Calculated properties

outward diffusion of N at the Si-terminated hexagonal MoSi2(10-11) surface, 1.4 N atoms/nm², from its most stable site up to 2.15 Å deep to that on the surface
functional: r2SCAN+rVV10 + harmonic transition-state theory on rescaled rev-vdW-DF2 geometries and vibrations
remark: not checked against measurements
log₁₀(k/s⁻¹) at 200 °C: 11.5
log₁₀(k/s⁻¹) at 300 °C: 11.7
log₁₀(k/s⁻¹) at 400 °C: 11.9

carbon in-diffusion at W(110), carbon at 1.8 atoms per nm², moving from its lowest energy minimum at depths up to 2.15 Å to its lowest at depths of 2.15 to 4.3 Å
functional: rev-vdW-DF2 + harmonic transition-state theory
log₁₀(k/s⁻¹) at 200 °C: -13.5
log₁₀(k/s⁻¹) at 300 °C: -8.9
log₁₀(k/s⁻¹) at 400 °C: -5.6

migration of the F atom deeper into CoSi2 at its Si-terminated (111) surface, fluorine at 2.0 atoms per nm², moving from its lowest energy minimum at depths up to 2.58 Å to its lowest at depths of 2.58 to 5.16 Å
functional: rev-vdW-DF2 + harmonic transition-state theory
remark: not checked against measurements; the thin clean slab is slightly more stable with its upper planes slid
log₁₀(k/s⁻¹) at 200 °C: 6.4
log₁₀(k/s⁻¹) at 300 °C: 7.5
log₁₀(k/s⁻¹) at 400 °C: 8.3

F out-diffusion at the Mo(110) surface, the most weakly bound atom of an adsorbed layer of 5.3 F atoms/nm² (3 per cell), with the others left on the surface, from its most stable site 2.15 to 4.3 Å deep to that on the surface
functional: BEEF-vdW + harmonic transition-state theory on rescaled rev-vdW-DF2 geometries and vibrations
remark: not checked against measurements; the saddle leads to a state with another adatom moved
log₁₀(k/s⁻¹) at 200 °C: 6.0
log₁₀(k/s⁻¹) at 300 °C: 7.2
log₁₀(k/s⁻¹) at 400 °C: 8.1

gas-phase reaction Pt(CH3)2(CO)2 → Pt(CO)2 + C2H6
functional: transition-state theory on ωB97M-V//PBE0-D3(BJ) with Lindemann falloff
remark: this method missed its lab check on main-group rates
log10 k(T, p) in s⁻¹ for T = 300 °C, p = 100 Pa, bath gas N2: -5.0

the gas-phase reaction IrO2 → Ir + O2
functional: transition-state theory on r2SCAN-D4//PBE0-D3(BJ) with Lindemann falloff
remark: the same calculation in ωB97M-V missed its lab check on main-group rates; the saddle lies below the separated products; the program warned about an electronic state; spin-orbit coupling is treated only roughly
log10 k(T, p) in s⁻¹ for T = 300 °C, p = 100 Pa, bath gas N2: -34.2

H diffusion into the Al/Ni-terminated NiAl(110) surface, H coverage 1.4 atoms/nm², from the most stable subsurface site up to 2.15 Å deep to the most stable site at 2.15–4.3 Å depth, tunneling neglected
functional: BEEF-vdW + harmonic transition-state theory on rescaled rev-vdW-DF2 geometries and vibrations
remark: not checked against measurements
log₁₀(k/s⁻¹) at 200 °C: 6.8
log₁₀(k/s⁻¹) at 300 °C: 7.9
log₁₀(k/s⁻¹) at 400 °C: 8.7

outward diffusion of H at the Rh(111) surface, 1.8 H atoms/nm², from its most stable site 2.15 to 4.3 Å deep to that up to 2.15 Å deep, no tunneling
functional: BEEF-vdW + harmonic transition-state theory on rescaled rev-vdW-DF2 geometries and vibrations
log₁₀(k/s⁻¹) at 200 °C: 7.3
log₁₀(k/s⁻¹) at 300 °C: 8.2
log₁₀(k/s⁻¹) at 400 °C: 8.9

inward diffusion of H at the Pd(111) surface, 1.7 H atoms/nm², from its most stable site up to 2.15 Å deep to that 2.15 to 4.3 Å deep, no tunneling
functional: RPBE + harmonic transition-state theory on rescaled rev-vdW-DF2 geometries and vibrations
log₁₀(k/s⁻¹) at 200 °C: 9.6
log₁₀(k/s⁻¹) at 300 °C: 10.2
log₁₀(k/s⁻¹) at 400 °C: 10.6

glassy Y2Si2O7, reaction Si-O + H2O → Si-OH + H-O of one molecule with one Si-O bond, at a representative 1.66 Å Si–O bond, with the attacked Si coordinated by 4 O, and the leaving O by 1 Si and 2 Y at 99° and 126° to that bond
functional: transition-state theory on r2SCAN+rVV10
remark: not checked against measurements; a learned potential made the glass; other bonds change too; may be several orders of magnitude too high; the search is unsure in glasses with a metal; includes the molecule's move from another atom, where it may react more easily; rough, as the saddle's unstable mode wasn't resolved; a higher saddle may lie on the way; no tunnelling or back reaction
log10 rate coefficient (s⁻¹, molecule already at the bond, 25 °C): 1.6

outward H diffusion at Al3Sc(111) (Al/Sc termination), H areal density 1.1 × 10¹⁴ cm⁻², depth 2.15–4.3 Å → 0–2.15 Å, lowest-energy subsurface site in each range, w/o tunneling
functional: rev-vdW-DF2 + harmonic transition-state theory
remark: not checked against measurements
log₁₀(k/s⁻¹) at 200 °C: 12.0
log₁₀(k/s⁻¹) at 300 °C: 12.2
log₁₀(k/s⁻¹) at 400 °C: 12.3

O diffusion into the Al/Ir-terminated IrAl(110) surface, 2.0 O atoms per nm², from the lowest-energy adsorption site to the lowest-energy subsurface site at depth ≤ 2.15 Å
functional: BEEF-vdW + harmonic transition-state theory on rescaled rev-vdW-DF2 geometries and vibrations
remark: not checked against measurements
log₁₀(k/s⁻¹) at 200 °C: -25.8
log₁₀(k/s⁻¹) at 300 °C: -19.0
log₁₀(k/s⁻¹) at 400 °C: -14.2

gas-phase reaction Al(CH3CH(CH2)CH3)2Br → Al(CH3CH(CH2)CH3)(CH3)Br + CH3CHCH2
functional: transition-state theory on ωB97M(2)//PBE0-D3(BJ) with Lindemann falloff
remark: the same calculation in ωB97M-V missed its lab check on main-group rates
log10 k(T, p) in s⁻¹ for T = 300 °C, p = 100 Pa, bath gas N2: -1.5

organosilicate glass (SiCOH) with CH2 as a quarter of its bridges (modelled as Si32C16O48H32), reaction Si-O + NH3 → Si-NH2 + H-O of one molecule with one Si-O bond, at one 1.62 Å bond picked as typical, with the attacked Si bonded to 4 O, and the leaving O to 2 Si at an angle of 144° to the bond
functional: transition-state theory on r2SCAN+rVV10
remark: not checked against measurements; the glass is a bond-switching model; may be several orders of magnitude too high; no tunnelling or back reaction
log10 rate coefficient (s⁻¹, molecule already at the bond, 25 °C): -22.9
log10 of the number of reactions per bond per second at 25 °C when equilibrated with the gas at 1 bar: -28.0

organosilicate glass (SiCOH) with CH3/Si = 2/3 (Si27C18O45H54 model), reaction Si-CH3 + HCl → Si-Cl + CH4 of one molecule with one Si-CH3 bond, for one representative 1.84 Å Si–C bond, attacked Si coordinated by 3 O and 1 C, leaving C by 3 H and 1 Si, at 111°, 111° and 111° to the breaking bond
functional: transition-state theory on r2SCAN+rVV10
remark: not checked against measurements; the glass is a bond-switching model; may be several orders of magnitude too high; no tunnelling or back reaction
log10 rate coefficient (s⁻¹, molecule already at the bond, 25 °C): -19.3
log10 of the number of reactions per bond per second at 25 °C when equilibrated with the gas at 1 bar: -23.1

migration of the H atom from a deeper site toward the Al-terminated (110) surface of Al3Ta, H coverage 1.4 nm⁻², lowest-energy subsurface site (depth ≤ 2.15 Å) → lowest-energy adsorption site, no tunneling correction
functional: RPBE + harmonic transition-state theory on rescaled rev-vdW-DF2 geometries and vibrations
remark: not checked against measurements
log₁₀(k/s⁻¹) at 200 °C: 9.9
log₁₀(k/s⁻¹) at 300 °C: 10.5
log₁₀(k/s⁻¹) at 400 °C: 10.9